Task: estimate the PBEsol + Landauer transport result for the stacking fault on (1 1 0) with displacement vector 1/4[1 -1 1] in C11b MoSi2 (remark: the same calculation in r2SCAN missed its lab check on pure metals' clean boundaries; sensitive to the cell, as the crystal has few channels).
Answer: area-specific resistance 36.7 fΩ m², 1 − T̄ (T̄ = mean electron transmission probability) 81.7 % and Landauer–Büttiker conductance per unit area 0.02224 ×10¹⁵ S/m²

Q: What does r²SCAN+rVV10 give for Al at the Mo position in 2H-molybdenum ditelluride [No. 194] (remark: this charge state isn't settled)?
A: The d_min(Al–Te), q = +1 is 2.66 Å, the off-center displacement of Al (charge state +1) is 0.93 Å, the d_min(Al–Te), q = 0 is 2.68 Å and the off-center displacement of Al (charge state 0) is 0.35 Å.

Task: estimate the harmonic transition-state theory on RPBE//rev-vdW-DF2 result for the reaction NiCl2* + H* → NiCl* + HCl* on the Al/Ni-terminated NiAl(110) surface.
Answer: log10 of the site-normalized forward rate constant in s⁻¹ at unit coverages, 200 °C 1.2, log10 of the site-normalized forward rate constant in s⁻¹ at unit coverages, 300 °C 3.5, log10 of the site-normalized forward rate constant in s⁻¹ at unit coverages, 400 °C 5.1 and log10 kb (s⁻¹ per site, unit coverages) at 300 °C 11.0

Q: What does HSE06 (partly with r²SCAN force constants) + T-matrix and Boltzmann transport give for a substitutional Mo dopant in diamond (carbon) (-1 charge state with 1 unpaired e⁻, excluding scattering by free carriers) (remark: the same calculation in r2SCAN missed its lab check on dopants that give free carriers; leaves out scattering by the defect's spin or reorientation; rough, as it's largely extrapolated to long waves; rough, as its electronic state depends on the k-points; the force constants are rough)?
A: The phonon thermal conductivity at 300 K and a defect density of 1 × 10²¹ cm⁻³ is 127 W m-1 K-1.

Task: estimate the ωB97M-V//ωB97X-D3(BJ) result for gaseous SnH3(NMe2) (name: (dimethylamido)trihydridotin) (remark: the ion is at best metastable).
Answer: Sn 5p AO contribution to the excess-electron MO (optimized anion) 42 %, N 2p AO contribution to the excess-electron MO (optimized anion) 18 %, H 1s AO contribution to the excess-electron MO (optimized anion) 17 %, Sn 5s AO contribution to the excess-electron MO (optimized anion) 15 %, proportion of the added electron's orbital lying outside the occupied shells of the free atoms at the optimized anion geometry 5 % and excess-electron orbital RMS radius (optimised anion) 2.2 Å

Q: What does r2SCAN give for an In atom (bonded to 6 O; 2.57 Å from the defect) at interstitial H (charge -1; as a hydroxyl; nearest metals In at 2.6 Å, In at 2.6 Å, Ga at 2.7 Å, Ga at 2.8 Å and In at 2.8 Å) in amorphous InGaZnO4 of low density (5.24 g/cm³) (remark: such values missed their lab check, which had only other elements; a learned potential made the glass; metals trap two of the electrons, and in HSE06 such forms are almost never as stable as charge +1; the sign means little, as η is near 1)?
A: The ¹¹⁵In quadrupolar coupling constant C_Q is -238 MHz and the electric field gradient asymmetry parameter is 0.98.

Task: estimate the transition-state theory on PBEsol result for a lone rhodium adatom at a B step on Rh(111) whose edge has magnesium in every second site (remark: the same calculation in r2SCAN+rVV10 missed its lab check on barriers; the adatom is metastable, as it's lower once it enters or rearranges the surface; the added element's arrangement is assumed; the prefactor is assumed, and may be tenfold off).
Answer: exchange rate per path for step descent at 25 °C 360000 s⁻¹, exchange rate per path for step descent at 100 °C 8.2e+06 s⁻¹, exchange rate per path for step descent at 250 °C 2.9e+08 s⁻¹ and exchange rate per path for step descent at 400 °C 2.1e+09 s⁻¹

Task: estimate the optB88-vdW//rev-vdW-DF2 result for the elementary step Al(CH3)3I* + * → Al(CH3)2I* + CH3* on Cu(111) (remark: the same calculation in rev-vdW-DF2 missed its lab check; an adsorbate has partly split).
Answer: reaction barrier measured from the adsorbed reactant 0.78 eV

Q: What does ωB97M-V/SMD//B3LYP-D4 give for the aqueous oxidation of the Si-Si bond of SiF-Si across the dimer of a nine-atom cage cut from Si(100) and capped with H (a cluster model of silicon) by peracetic acid (3 extra explicit H2O, [etchant] = 1 M, multistep oxidation pathway) (remark: this method missed its lab check)?
A: The Gibbs free energy of the reactant complex relative to the separated reactants at 25 °C is 22.0 kJ/mol, the free energy of TS1 (Si–O formation with H transfer) relative to the isolated reactants at 25 °C is 65.3 kJ/mol, the Gibbs free energy of the intermediate (adduct) relative to the separated reactants at 25 °C is 64.0 kJ/mol, the Gibbs free energy of TS2 (Si–O bond formation, Si–Si and O–O bond cleavage, 2 H transfers) relative to the separated reactants at 25 °C is 69.9 kJ/mol and the ΔG of the product complex vs. separated reactants (25 °C) is -491.5 kJ/mol.

Task: estimate the B2GP-PLYP-D3(BJ)//ωB97X-D3(BJ) result for the unimolecular gas-phase decomposition of AlH2(AsH3) to AlH2 + AsH3 (remark: not checked against measurements).
Answer: bond dissociation energy D_0 0.45 eV

Q: What does RPBE on rescaled rev-vdW-DF2 geometries give for Br in place of one Ir atom 2.3 Å below the Al/Ir-terminated IrAl(110) surface (remark: the same calculation in rev-vdW-DF2 missed its lab check on pure metals)?
A: The E_f(Br_Ir) vs. HBr(g) − 0.5 H2(g) and solid Ir is 5.26 eV and the energy of the impurity at this site relative to the same kind of site 4.4 Å deep (negative means more stable here) is -1.19 eV.

Task: estimate the r²SCAN + T-matrix and Boltzmann transport result for a substitutional Y dopant in diamond-cubic germanium (q = +1, Y relaxed off-site, no electron–phonon scattering, defect density 1e20 cm⁻³) (remark: this method missed its lab check on dopants that give free carriers; rough, as an atom is too loosely held to be harmonic; sensitive to a small gap between the defect's levels).
Answer: suppression of the phonon thermal conductivity at 300 K 64 % and extra thermal resistivity at T = 300 K 29 m K/kW

Q: What does harmonic transition-state theory on optB88-vdW//rev-vdW-DF2 give for the reaction Ti(CH3)Cl3* + SiI3* → Ti(CH3)Cl2* + SiClI3* on Si-terminated C54-TiSi2(111) (remark: the same calculation in rev-vdW-DF2 missed its lab check on barriers; a pose that displaces a surface atom is lower; close to its periodic image, so may depend on the cell's size; further bonds break past the saddle)?
A: The log10 kb (s⁻¹ per site, unit coverages) at 300 °C is 13.1.

Task: estimate the r2SCAN result for a single O2 molecule in an interstitial position in amorphous 1:5 In-Zn oxide (at a site beside a void where it rests at charge 0 as a triplet O2 molecule, with O bonded to Zn at 2.27 Å, and O bonded to Zn at 2.34 Å, Zn at 2.50 Å) (remark: a learned potential made the glass; not checked against measurements, and a related check on crystals missed; one site in one model; in a larger cell the conduction band may take its electrons).
Answer: effective correlation energy U 0.80 eV

Task: estimate the PBE0-D3(BJ)//ωB97X-D3(BJ) result for the gas-phase reaction e + PHCl → PH + Cl⁺ + 2e (remark: not checked against measurements).
Answer: thermodynamic threshold (T = 0 K) 16.35 eV

Q: What does ωB97M-V//ωB97X-D3(BJ) give for the gas-phase protolysis Mo(CH2CHCH2)Cp(CO)2 + HCl → Mo(CH2CHCH2)Cl(CO)2 + CpH (remark: this method missed its lab check on transition metals' reaction enthalpies)?
A: The ΔrH(298 K) is 120.3 kJ/mol, the Gibbs free energy of the products relative to the reactants at 100 °C and 1 bar is 101.6 kJ/mol, the Gibbs free energy of the products relative to the reactants at 200 °C and 1 bar is 96.7 kJ/mol, the Gibbs free energy of the products relative to the reactants at 300 °C and 1 bar is 92.0 kJ/mol and the Gibbs free energy of the products relative to the reactants at 400 °C and 1 bar is 87.4 kJ/mol.

Q: What does harmonic transition-state theory on r²SCAN+rVV10//rev-vdW-DF2 give for CH3CH(CH2)NC(CH3)N* dissociation to CH3C(N)NCH(CH2)CH2* + H* on the CoAl(110) surface exposing both Al and Co (remark: the same calculation in rev-vdW-DF2 missed its lab check on barriers; the slab's lower magnetic state isn't used)?
A: The log10 k_fwd (s⁻¹) at 200 °C is 4.0, the log10 k_fwd (s⁻¹) at 300 °C is 5.6, the log10 k_fwd (s⁻¹) at 400 °C is 6.7 and the log10 kb (s⁻¹ per site, unit coverages) at 300 °C is 3.0.

Q: What does r²SCAN+rVV10 give for CH3 on 2×1-reconstructed Si0.5Ge0.5(100) with both atoms of each dimer capped by one H (molecularly adsorbed at 0.82 per nm²) (remark: not checked against measurements; one random arrangement of the alloy; at best metastable, as a reacted form is lower in r2SCAN+rVV10; a bond of the surface opens)?
A: The adsorption energy, defined as E(adsorbate/surface) − E(surface) − E(free adsorbate) is -1.21 eV.

Q: What does rev-vdW-DF2//r²SCAN+rVV10 give for the etch step (*N)SiF3 + *Si-F → *N-*Si + SiF4(g), where the two that stay were already bonded before the step (SiF4 leaving, with a neighbour's F; once the site has reacted with 2 HF) on (0001) face of beta-Si3N4 bearing 6.0 fluorine atoms and 6.0 NH per square nanometer (1.50 nm² surface cell) (remark: r2SCAN+rVV10 missed its lab check on barriers; a higher saddle may lie on the way; the saddle covers only part of the step)?
A: The Ea is 2.49 eV and the overall activation barrier including product desorption (maximum energy increase from any state to a subsequent one) is 2.78 eV.

Q: What does HISS give for an interstitial N2 molecule in amorphous In-Ga-Zn oxide (In:Ga:Zn = 5:1:6) (at a site beside a void where it rests at charge 0 as an N2 molecule, with N bonded to Zn at 2.42 Å, and N bonded to Zn at 2.31 Å, Fermi level at the conduction band minimum, against N2 gas) (remark: a learned potential made the glass; not checked against measurements; without dispersion; one site in one model)?
A: The formation energy at charge 0 is 1.42 eV.

Q: What does rev-vdW-DF2//r²SCAN+rVV10 give for MoOCl4 on clean α-MoO3(010) (molecularly adsorbed at 0.77 per nm²) (remark: not checked against measurements)?
A: The adsorption energy, defined as E(adsorbate/surface) − E(surface) − E(free adsorbate) is -0.58 eV.

Q: What does r²SCAN+rVV10 give for the reaction Ru(PhEt)(Et-chd) → Ru(PhEt)* + Et-chd (Ru(PhEt)(Et-chd) = (1-ethyl-1,4-cyclohexadiene)(ethylbenzene)ruthenium) at a full inhibitor layer of acetic acid (bound by AcOH + OH* → C2H3O2* + H2O; 3.4 per nm²), less one molecule per cell, on amorphous SiO2 surface bearing 4.1 OH groups per nm² (1.45 nm² supercell) (remark: not checked against measurements; one patch of a glass that a learned potential made; the separated products may be too high; the slab has a lower form)?
A: The overall energy change of reaction from isolated reactants to isolated products is 1.06 eV.

Task: estimate the PBEsol + Boltzmann transport with a constant mean free path result for Bi2Ge3Te6 [No. 160] (r2SCAN-optimized geometry) (remark: the same calculation in r2SCAN missed its lab check; without dispersion, so weakly bound layers or chains may lie too far apart; it has a gap, or nearly one, in some functional, so may be no metal).
Answer: apparent carrier concentration from the magnitude of the mean Hall coefficient at 295 K 0.0574 ×10²² cm⁻³ and carrier Hall mobility normalised to a mean free path of 1 nm at 295 K 8.10 cm² V⁻¹ s⁻¹

Task: estimate the HSE06 on r²SCAN+rVV10 geometries result for Pca2₁ HfO2 with 3.12% Sr on cation sites, compensated by vacancies on 1.56% of O sites ((001) film, biaxial strain ε = -2%, one Hf31SrO63 quasirandom cell, lowest-lying unconstrained +P to −P path found, 32 f.u.).
Answer: theoretical energy band gap (at the transition state) 5.45 eV